Computed values

Compound & System & Method & Remark & ¹⁷O quadrupole coupling constant (C_Q) [MHz] & EFG tensor asymmetry \\
\hline
InGaZnO4 (amorphous) & O atom (bonded to 2 In and 2 Zn; 3.81 Å from the defect) at interstitial H (charge +1; as a hydroxyl; nearest metals Zn at 2.2 Å, In at 2.5 Å, In at 2.6 Å, Ga at 2.6 Å and In at 2.7 Å) & r²SCAN & such values missed their lab check; a learned potential made the glass & -3.19 & 0.03 \\